Relaxed structures from a DFT study of these cases:
- a 2-atom In cluster on bare Ge(100), with buckled dimers (p(2×2))
- a single In adatom on bare Ge(100), with buckled dimers (p(2×2))
- a 3-atom In cluster on bare Ge(100), with buckled dimers (p(2×2))
- a 4-atom In cluster on bare Ge(100), with buckled dimers (p(2×2))
- a 5-atom In cluster on bare Ge(100), with buckled dimers (p(2×2))
- a 6-atom In cluster on bare Ge(100), with buckled dimers (p(2×2))

They can include metastable forms and reference structures, such as a clean host or a free molecule. Learned potentials proposed many of the starting structures, and made any amorphous part.

A slab (Ge56H16In6), relaxed in r2SCAN+rVV10 with the first 32 atoms held:
78
Lattice="11.3135 0 0 0 11.3135 0 0 0 28.2" pbc="T T F"
H 3.683 0.842 2.007
H 9.322 0.855 2
H 4.815 1.974 2.007
H 10.459 1.992 2
H 0.855 3.665 2
H 6.499 3.683 2.007
H 1.992 4.802 2
H 7.63 4.815 2.007
H 3.665 6.512 2
H 9.34 6.499 2.007
H 4.802 7.648 2
H 10.472 7.63 2.007
H 0.842 9.34 2.007
H 6.512 9.322 2
H 1.974 10.472 2.007
H 7.648 10.459 2
Ge 2.828 0 2.938
Ge 8.485 0 2.938
Ge 0 2.828 2.938
Ge 5.657 2.828 2.938
Ge 2.828 5.657 2.938
Ge 8.485 5.657 2.938
Ge 0 8.485 2.938
Ge 5.657 8.485 2.938
Ge 1.414 1.414 4.352
Ge 7.071 1.414 4.352
Ge 4.243 4.242 4.352
Ge 9.899 4.242 4.352
Ge 1.414 7.071 4.352
Ge 7.071 7.071 4.352
Ge 4.243 9.899 4.352
Ge 9.899 9.899 4.352
Ge 11.3 0.035 5.762
Ge 2.797 2.834 5.755
Ge 8.526 2.818 5.758
Ge 0.009 5.62 5.762
Ge 5.652 5.687 5.756
Ge 2.868 8.474 5.762
Ge 8.443 8.504 5.76
Ge 5.662 11.277 5.758
Ge 4.203 1.372 7.094
Ge 7.116 4.28 7.09
Ge 9.85 7.034 7.088
Ge 1.459 9.946 7.096
Ge 1.404 4.216 7.244
Ge 4.273 7.088 7.246
Ge 9.922 1.44 7.257
Ge 7.04 9.882 7.258
Ge 5.678 2.81 8.325
Ge 0.001 8.481 8.326
Ge 2.825 0.006 8.592
Ge 8.468 0.018 8.628
Ge 2.856 5.636 8.617
Ge 8.474 5.671 8.579
Ge 0.018 2.829 8.778
Ge 5.657 8.473 8.788
Ge 1.325 7.138 9.834
Ge 9.979 9.812 9.826
Ge 6.944 1.481 9.896
Ge 4.376 4.142 9.855
Ge 9.827 4.301 10.108
Ge 4.17 9.953 10.145
Ge 1.491 1.362 10.182
Ge 7.119 6.991 10.18
Ge 10.854 6.226 11.341
Ge 9.064 8.048 11.344
Ge 2.224 8.927 11.338
Ge 0.418 10.737 11.345
Ge 5.207 0.525 11.396
Ge 3.436 2.405 11.389
Ge 7.946 3.244 11.361
Ge 6.079 5.067 11.423
In 1.749 6.719 12.822
In 9.487 10.3 12.81
In 3.751 4.665 12.949
In 7.26 0.863 13.131
In 8.813 3.341 14.045
In 5.633 3.04 14.371

A slab (Ge56H16In6), relaxed in PBEsol with the first 32 atoms held:
78
Lattice="11.3135 0 0 0 11.3135 0 0 0 28.2" pbc="T T F"
H 3.683 0.842 2.007
H 9.322 0.855 2
H 4.815 1.974 2.007
H 10.459 1.992 2
H 0.855 3.665 2
H 6.499 3.683 2.007
H 1.992 4.802 2
H 7.63 4.815 2.007
H 3.665 6.512 2
H 9.34 6.499 2.007
H 4.802 7.648 2
H 10.472 7.63 2.007
H 0.842 9.34 2.007
H 6.512 9.322 2
H 1.974 10.472 2.007
H 7.648 10.459 2
Ge 2.828 0 2.938
Ge 8.485 0 2.938
Ge 0 2.828 2.938
Ge 5.657 2.828 2.938
Ge 2.828 5.657 2.938
Ge 8.485 5.657 2.938
Ge 0 8.485 2.938
Ge 5.657 8.485 2.938
Ge 1.414 1.414 4.352
Ge 7.071 1.414 4.352
Ge 4.243 4.242 4.352
Ge 9.899 4.242 4.352
Ge 1.414 7.071 4.352
Ge 7.071 7.071 4.352
Ge 4.243 9.899 4.352
Ge 9.899 9.899 4.352
Ge -0.001 0.026 5.768
Ge 2.789 2.846 5.761
Ge 8.524 2.81 5.762
Ge 0.001 5.629 5.769
Ge 5.642 5.693 5.761
Ge 2.858 8.481 5.769
Ge 8.455 8.489 5.769
Ge 5.672 11.277 5.762
Ge 4.2 1.374 7.084
Ge 7.116 4.285 7.083
Ge 9.864 7.038 7.132
Ge 1.451 9.933 7.132
Ge 9.929 1.426 7.26
Ge 1.381 4.225 7.261
Ge 4.258 7.098 7.261
Ge 7.052 9.868 7.261
Ge 5.657 2.831 8.321
Ge 0 8.486 8.421
Ge 2.848 0.02 8.594
Ge 8.477 0.005 8.643
Ge 2.833 5.648 8.644
Ge 8.468 5.638 8.594
Ge 11.312 2.826 8.799
Ge 5.654 8.483 8.799
Ge 6.971 1.518 9.866
Ge 4.343 4.141 9.87
Ge 1.344 7.142 9.947
Ge 9.968 9.828 9.949
Ge 1.54 1.405 10.169
Ge 9.771 4.248 10.17
Ge 7.074 6.938 10.167
Ge 4.235 10.027 10.168
Ge 10.798 6.199 11.327
Ge 9.026 7.964 11.324
Ge 2.287 8.998 11.329
Ge 0.517 10.767 11.327
Ge 5.25 0.607 11.447
Ge 3.431 2.421 11.453
Ge 7.881 3.233 11.456
Ge 6.062 5.049 11.456
In 7.605 0.871 12.774
In 3.701 4.779 12.78
In 1.636 6.844 13.021
In 9.668 10.121 13.009
In 9.979 7.157 14.077
In 1.333 9.822 14.075

A slab (Ge56H16In6), relaxed in rev-vdW-DF2 with the first 32 atoms held:
78
Lattice="11.3135 0 0 0 11.3135 0 0 0 28.2" pbc="T T F"
H 3.683 0.842 2.007
H 9.322 0.855 2
H 4.815 1.974 2.007
H 10.459 1.992 2
H 0.855 3.665 2
H 6.499 3.683 2.007
H 1.992 4.802 2
H 7.63 4.815 2.007
H 3.665 6.512 2
H 9.34 6.499 2.007
H 4.802 7.648 2
H 10.472 7.63 2.007
H 0.842 9.34 2.007
H 6.512 9.322 2
H 1.974 10.472 2.007
H 7.648 10.459 2
Ge 2.828 0 2.938
Ge 8.485 0 2.938
Ge 0 2.828 2.938
Ge 5.657 2.828 2.938
Ge 2.828 5.657 2.938
Ge 8.485 5.657 2.938
Ge 0 8.485 2.938
Ge 5.657 8.485 2.938
Ge 1.414 1.414 4.352
Ge 7.071 1.414 4.352
Ge 4.243 4.242 4.352
Ge 9.899 4.242 4.352
Ge 1.414 7.071 4.352
Ge 7.071 7.071 4.352
Ge 4.243 9.899 4.352
Ge 9.899 9.899 4.352
Ge -0.001 0.024 5.798
Ge 2.793 2.846 5.792
Ge 8.521 2.81 5.793
Ge 0.001 5.633 5.798
Ge 5.642 5.689 5.793
Ge 2.857 8.481 5.797
Ge 8.458 8.489 5.798
Ge 5.672 11.28 5.793
Ge 4.203 1.376 7.149
Ge 7.111 4.28 7.149
Ge 9.867 7.042 7.191
Ge 1.446 9.928 7.191
Ge 9.925 1.421 7.315
Ge 1.389 4.235 7.314
Ge 4.253 7.094 7.316
Ge 7.061 9.875 7.316
Ge 5.657 2.828 8.43
Ge 0.001 8.485 8.519
Ge 2.845 0.019 8.674
Ge 8.483 0.002 8.745
Ge 8.469 5.638 8.675
Ge 2.831 5.654 8.744
Ge 0 2.828 8.862
Ge 5.657 8.484 8.864
Ge 6.976 1.51 10.003
Ge 4.338 4.146 10.003
Ge 1.341 7.146 10.086
Ge 9.974 9.824 10.086
Ge 1.534 1.417 10.268
Ge 9.781 4.24 10.269
Ge 7.076 6.953 10.269
Ge 4.239 10.016 10.267
Ge 10.799 6.182 11.482
Ge 9.005 7.98 11.494
Ge 2.31 8.991 11.493
Ge 0.516 10.789 11.482
Ge 5.248 0.587 11.592
Ge 3.412 2.425 11.603
Ge 7.903 3.23 11.602
Ge 6.067 5.068 11.593
In 7.587 0.879 13.02
In 3.725 4.778 13.016
In 1.611 6.856 13.257
In 9.704 10.116 13.256
In 9.853 7.047 14.288
In 1.463 9.927 14.286

A slab (Ge56H16In6), relaxed in PBEsol with the first 32 atoms held:
78
Lattice="11.3135 0 0 0 11.3135 0 0 0 28.2" pbc="T T F"
H 3.683 0.842 2.007
H 9.322 0.855 2
H 4.815 1.974 2.007
H 10.459 1.992 2
H 0.855 3.665 2
H 6.499 3.683 2.007
H 1.992 4.802 2
H 7.63 4.815 2.007
H 3.665 6.512 2
H 9.34 6.499 2.007
H 4.802 7.648 2
H 10.472 7.63 2.007
H 0.842 9.34 2.007
H 6.512 9.322 2
H 1.974 10.472 2.007
H 7.648 10.459 2
Ge 2.828 0 2.938
Ge 8.485 0 2.938
Ge 0 2.828 2.938
Ge 5.657 2.828 2.938
Ge 2.828 5.657 2.938
Ge 8.485 5.657 2.938
Ge 0 8.485 2.938
Ge 5.657 8.485 2.938
Ge 1.414 1.414 4.352
Ge 7.071 1.414 4.352
Ge 4.243 4.242 4.352
Ge 9.899 4.242 4.352
Ge 1.414 7.071 4.352
Ge 7.071 7.071 4.352
Ge 4.243 9.899 4.352
Ge 9.899 9.899 4.352
Ge 11.3 0.033 5.769
Ge 2.796 2.835 5.759
Ge 8.527 2.816 5.763
Ge 0.008 5.622 5.768
Ge 5.653 5.684 5.761
Ge 2.865 8.474 5.767
Ge 8.444 8.506 5.766
Ge 5.662 11.279 5.764
Ge 4.211 1.385 7.107
Ge 7.124 4.284 7.107
Ge 9.854 7.04 7.104
Ge 1.471 9.956 7.115
Ge 1.402 4.215 7.249
Ge 4.276 7.09 7.249
Ge 9.925 1.441 7.267
Ge 7.045 9.89 7.266
Ge 5.695 2.804 8.361
Ge 0.003 8.495 8.353
Ge 2.838 0.016 8.617
Ge 8.461 0.032 8.646
Ge 2.863 5.629 8.623
Ge 8.486 5.672 8.604
Ge 0.023 2.826 8.79
Ge 5.664 8.471 8.787
Ge 1.329 7.118 9.85
Ge 4.384 4.157 9.894
Ge 9.961 9.823 9.852
Ge 6.949 1.478 9.958
Ge 9.82 4.275 10.135
Ge 1.491 1.362 10.207
Ge 7.109 6.99 10.19
Ge 4.194 9.954 10.157
Ge 10.83 6.22 11.337
Ge 2.222 8.941 11.313
Ge 3.457 2.38 11.416
Ge 7.94 3.248 11.427
Ge 9.054 8.037 11.35
Ge 0.415 10.735 11.362
Ge 5.218 0.502 11.464
Ge 6.087 5.077 11.472
In 3.651 4.743 12.849
In 9.516 10.244 12.847
In 1.66 6.81 12.854
In 7.331 0.845 13.161
In 5.583 3.065 14.141
In 8.676 3.399 14.155

A slab (Ge56H16In6), relaxed in rev-vdW-DF2 with the first 32 atoms held:
78
Lattice="11.3135 0 0 0 11.3135 0 0 0 28.2" pbc="T T F"
H 3.683 0.842 2.007
H 9.322 0.855 2
H 4.815 1.974 2.007
H 10.459 1.992 2
H 0.855 3.665 2
H 6.499 3.683 2.007
H 1.992 4.802 2
H 7.63 4.815 2.007
H 3.665 6.512 2
H 9.34 6.499 2.007
H 4.802 7.648 2
H 10.472 7.63 2.007
H 0.842 9.34 2.007
H 6.512 9.322 2
H 1.974 10.472 2.007
H 7.648 10.459 2
Ge 2.828 0 2.938
Ge 8.485 0 2.938
Ge 0 2.828 2.938
Ge 5.657 2.828 2.938
Ge 2.828 5.657 2.938
Ge 8.485 5.657 2.938
Ge 0 8.485 2.938
Ge 5.657 8.485 2.938
Ge 1.414 1.414 4.352
Ge 7.071 1.414 4.352
Ge 4.243 4.242 4.352
Ge 9.899 4.242 4.352
Ge 1.414 7.071 4.352
Ge 7.071 7.071 4.352
Ge 4.243 9.899 4.352
Ge 9.899 9.899 4.352
Ge 11.301 0.031 5.8
Ge 2.8 2.834 5.789
Ge 8.522 2.819 5.794
Ge 0.009 5.623 5.799
Ge 5.651 5.684 5.792
Ge 2.862 8.476 5.799
Ge 8.449 8.502 5.797
Ge 5.662 11.28 5.794
Ge 4.206 1.377 7.17
Ge 7.109 4.275 7.17
Ge 9.848 7.03 7.171
Ge 1.46 9.947 7.181
Ge 9.918 1.437 7.317
Ge 1.411 4.222 7.304
Ge 4.266 7.083 7.307
Ge 7.047 9.886 7.317
Ge 5.68 2.802 8.463
Ge 11.31 8.482 8.458
Ge 2.83 0.011 8.707
Ge 8.465 0.024 8.73
Ge 2.861 5.63 8.729
Ge 8.468 5.666 8.695
Ge 0.022 2.829 8.851
Ge 5.66 8.47 8.859
Ge 4.382 4.16 10.032
Ge 1.329 7.118 9.997
Ge 9.961 9.825 9.986
Ge 6.945 1.458 10.069
Ge 9.829 4.266 10.233
Ge 1.491 1.391 10.311
Ge 7.093 6.997 10.309
Ge 4.205 9.95 10.267
Ge 7.952 3.229 11.542
Ge 10.832 6.205 11.498
Ge 9.034 8.055 11.511
Ge 2.241 8.941 11.474
Ge 0.418 10.765 11.498
Ge 5.222 0.492 11.617
Ge 3.441 2.398 11.578
Ge 6.085 5.085 11.635
In 3.673 4.728 13.118
In 1.656 6.809 13.088
In 9.543 10.269 13.075
In 7.307 0.869 13.377
In 8.862 3.429 14.255
In 5.624 3.103 14.546
